Simulation summary

With AM05, we obtain for Tl2LiFeF6 in P-3m1 a V/N of 16 Å3/atom.